Formula; System; Theory; Remark; Result
the head-to-tail 90° domain wall on (101) in polar orthorhombic (Pca21) ZrO2; a twin that exchanges a and c, by the operation (c,b,a); HSE06 on r²SCAN+rVV10 geometries; not checked against measurements; "wall energy 389.5 mJ/m²; domain-wall migration barrier for a one-step shift of the whole wall, with O staying in its cation tetrahedron 118.1 mJ/m²"
(100) 180° DW in polar Pca21-phase HfO2; with the tetragonal pattern kept and the polar layers in register, at +2% biaxial strain across the polar axis; r2SCAN meta-GGA; not checked against measurements; "wall energy 188.6 mJ/m²; domain-wall migration barrier for a one-step shift of the whole wall, with O staying in its cation tetrahedron 126.5 mJ/m²; change in polarization across the wall, with oxygen staying in its cation tetrahedron 87.5 μC cm⁻²"